TlRb2Cs3Cl6 [C2/m, monoclinic]; r2SCAN+rVV10; distance to the next valence band 0.81 eV
defect spinel Ti3Zn2O8; DFT-r2SCAN; distance to the next valence band 0.00 eV
ordered Ba0.5Sr0.5BrF [P4mm, tetragonal]; DFT-r2SCAN; distance to the next valence band 0.00 eV
CuAg3Se2 [I4132, cubic]; DFT-r2SCAN; distance to the next valence band 0.00 eV
Bi2Ba5O2 [P4/mmm, tetragonal]; r2SCAN+rVV10; distance to the next valence band 0.00 eV
La10Se19 [P42/n]; r2SCAN+rVV10; distance to the next valence band 0.00 eV
MgZrRhAl [F-43m]; DFT-r2SCAN; distance to the next valence band 0.00 eV
MoRb6P4 [P63mc, hexagonal]; r2SCAN+rVV10; distance to the next valence band 0.16 eV
C16H14IN3O2 [P1, triclinic]; r2SCAN+rVV10; distance to the next valence band 0.38 eV
LaNaTeS [R-3m, rhombohedral]; r2SCAN+rVV10; distance to the next valence band 0.03 eV
TbAg3(CN)6·3H2O [P63/mcm, hexagonal]; r2SCAN+rVV10; distance to the next valence band 0.00 eV
PbK2As2O7 [R32, rhombohedral]; DFT-r2SCAN; distance to the next valence band 0.75 eV